{"compound": "clean W(110) surface", "system": "Mo(CO)6 adsorbed on a full inhibitor layer of butylamine (bound by BuNH2 → C4H10N* + ½ H2; 6.1 per nm²), 1.48 nm² cell, gas at 10 Pa", "method": "transition-state theory on optB88-vdW//r²SCAN+rVV10", "remark": "not checked against measurements; with estimated vibrations", "log₁₀ of the equilibrium fractional surface coverage of the undissociated molecule at 250 °C, reactions excluded": -9.1}
{"compound": "amorphous Si3N4 with 4.3 NH2 and 4.3 NH per nm²", "system": "reaction N-H* + MoCl5 → N-MoCl4* + HCl at a full inhibitor layer of dichlorodimethylsilane (bound by SiMe2Cl2 + H* → SiC2H6Cl* + HCl; 2.6 per nm²), less one molecule per cell,, 1.16 nm² cell, gas at 10 Pa", "method": "transition-state theory on r²SCAN+rVV10", "remark": "not checked against measurements; its edge-sharing tetrahedra may be unusually reactive; one patch of a glass that a learned potential made; the slab has a lower form; with estimated vibrations", "log10 of the site-normalized net reaction rate in s⁻¹ at 250 °C, with competing channels neglected": -1.2, "log10 of the site-normalized net reaction rate in s⁻¹ at 400 °C, with competing channels neglected": -1.4, "log10 of the site-normalized net reaction rate in s⁻¹ at 550 °C, with competing channels neglected": -1.5}
{"compound": "NiSi (nickel silicide)", "space_group": "Pnma, orthorhombic", "system": "unsupported (001) film with a thickness of 1.11 nm, made, 16 atomic layers, both faces Si-terminated and cut 0.59 Å above the next Ni layer, 300 K, current along [100]", "method": "DFT (r2SCAN)", "remark": "not checked against measurements", "Sharvin conductance per width G_Sh/W at a Fermi-level offset of -0.2 eV [G₀/nm]": 6.59, "Sharvin conductance per width G_Sh/W at a Fermi-level offset of -0.1 eV [G₀/nm]": 6.27, "Sharvin conductance per width G_Sh/W at a Fermi-level offset of +0.1 eV [G₀/nm]": 6.47, "Sharvin conductance per width G_Sh/W at a Fermi-level offset of +0.2 eV [G₀/nm]": 7.14}
{"compound": "amorphous In-Ga-Zn oxide (In:Ga:Zn = 1:1:4)", "system": "Zn atom (bonded to 5 O; 3.22 Å from the defect) at an O vacancy holding one H (charge -1; as H on metal; the missing O was bonded to 2 Ga and 1 Zn; nearest metals Ga at 1.8 Å, Zn at 1.9 Å, Ga at 2.7 Å, Ga at 3.1 Å and Ga at 3.4 Å)", "method": "LAK on r²SCAN geometries", "remark": "such values missed their lab check; a learned potential made the glass; it may ionize in a larger cell; metals trap two of the electrons, and in HSE06 such forms are almost never as stable as charge +1", "⁶⁷Zn quadrupolar coupling constant C_Q [MHz]": 7.7}
{"compound": "zinc-blende Si₀.₅Ge₀.₅", "system": "H–O complex (Hᵢ–Oᵢ), an ordered alloy, charge +1, atom: Ge with 1 O at 1.94 Å and 3 Si at 2.36 to 2.39 Å, 1.9 Å from the defect", "method": "PBEsol ΔSCF on r²SCAN geometries", "remark": "such values missed their lab check; one k-point can split like atoms by about 0.3 eV; it made Ge-O's shifts about four times too small", "Ge 2p core-level shift relative to the perfect crystal [eV]": 0.90}
{"compound": "alpha-Al₂O₃", "space_group": "R3̄c, rhombohedral", "system": "Zn dopant on an Al site, charge -1, no free-carrier scattering, 1e20 defects/cm³", "method": "HSE06 (partly with r²SCAN force constants) + T-matrix and Boltzmann transport", "remark": "the same calculation in r2SCAN missed its lab check on dopants that give free carriers", "mean phonon-defect scattering rate at 2 THz (mass perturbation only) [ns⁻¹]": 0.17, "mean phonon-defect scattering rate at 3 THz (mass perturbation only) [ns⁻¹]": 1.1, "mean phonon-defect scattering rate at 4 THz (mass perturbation only) [ns⁻¹]": 5.3, "mean phonon-defect scattering rate at 6 THz (mass perturbation only) [ns⁻¹]": 97, "mean phonon-defect scattering rate at 8 THz (mass perturbation only) [ns⁻¹]": 82, "mean phonon-defect scattering rate at 12 THz (mass perturbation only) [ns⁻¹]": 36}
{"compound": "reaction SiCl* → Cl* + Si* on Si/Ti-terminated C54-TiSi2(131) (axes a < b < c)", "method": "optB88-vdW//rev-vdW-DF2", "remark": "not checked against measurements", "ΔE_r (each adsorbed species calculated separately) [eV]": -1.07}
{"compound": "free pair of neutral technetium and mercury atoms", "system": "lowest electronic state found, spin-unrestricted", "method": "scalar-relativistic ωB97M-V", "remark": "unlike r2SCAN's", "N_α − N_β at R = 0.8 Å": 1, "N_α − N_β at R = 1.5 Å": 1, "N_α − N_β at R = 2 Å": 3}
{"compound": "SiO(ads) on IrAl(110) with Al/Ir termination", "method": "r²SCAN+rVV10//rev-vdW-DF2", "remark": "the same calculation in rev-vdW-DF2 missed its lab check on binding energies; a pose that displaces a surface atom is lower", "Gibbs free energy change on adsorption (harmonic) at 200 °C and 10 Pa [eV]": -2.09, "Gibbs free energy change on adsorption (harmonic) at 300 °C and 10 Pa [eV]": -1.85, "Gibbs free energy change on adsorption (harmonic) at 400 °C and 10 Pa [eV]": -1.62}
{"compound": "CO* dissociation to C* and O* on CoSi₂(111) terminated by Si", "method": "harmonic transition-state theory on RPBE//rev-vdW-DF2", "remark": "the surface itself rearranges; a much lower path may exist", "log10 of the rate constant of the forward reaction in s⁻¹ at 200 °C": -14.7, "log10 of the rate constant of the forward reaction in s⁻¹ at 300 °C": -10.0, "log10 of the rate constant of the forward reaction in s⁻¹ at 400 °C": -6.8, "base-10 logarithm of the per-site reverse rate constant in s⁻¹ at 300 °C and unit coverages": 6.7, "log10 of the probability of reaction per surface impingement from the gas at 300 °C": -16.4}
{"compound": "antiperovskite Sc3AlC", "space_group": "Pm-3m", "system": "r2SCAN structure", "method": "DFT-PBEsol", "remark": "its Fermi surface is small, so slight doping could change this greatly", "product of bulk resistivity and electron mean free path, ρ₀λ, for constant mean free path [×10⁻¹⁶ Ω m²]": 185}
{"compound": "polar Pca2₁ phase of HfO₂ with 3.12 cat.% Ca and compensating vacancies on 1.56% of O sites", "system": "(111) film at +1% biaxial strain, one quasi-random Hf31CaO63 cell, uniform polarization reversal with oxygen crossing the cation planes, through Pbcm", "method": "DFT-PBEsol", "remark": "the same calculation in r2SCAN+rVV10 missed its lab check; real films switch at far lower fields", "intrinsic switching field from the maximum slope of the energy path, forward [MV/cm]": 20.2, "E_c,int from the path's maximum slope, backward direction [MV/cm]": 18.8}
{"compound": "reaction IrCp(CO)2* → Ir(cyclo[CCHCHCHCH])(CO)2* + H* on Ir(111)", "method": "r²SCAN+rVV10//rev-vdW-DF2", "remark": "this method puts whole depositions too far uphill", "ΔE_r (each adsorbed species calculated separately) [eV]": -0.44}
{"compound": "orthorhombic (Pca2_1) Hf₀.₅Zr₀.₅O₂(001) ferroelectric capacitor with W(110) electrodes at zero bias", "system": "8 cation planes thick, ordered alloy, bcc W strained to fit the film, abrupt single-domain model, polarization counted from cubic fluorite, with 1/2 H added for each outermost cation at its top interface, polarized away from the top interface", "method": "r²SCAN+rVV10", "remark": "not checked against measurements", "out-of-plane internal field E_int in the film (positive if parallel to the polarization) [MV/cm]": 0.4}
{"compound": "gas-phase reaction AlFI₂⁻ → AlFI + I⁻", "method": "ωB97M-V//ωB97X-D3(BJ)", "remark": "not checked against measurements", "energy change on dissociation at 0 K [eV]": 1.92}
{"compound": "AsH₃ on the pristine trigonal α-quartz SiO₂ (0001) surface closed by siloxane bridges", "system": "coverage 0.70 per nm², intact", "method": "rev-vdW-DF2//r²SCAN+rVV10", "remark": "not checked against measurements", "adsorption energy E_ads (negative = exothermic) [eV]": -0.17}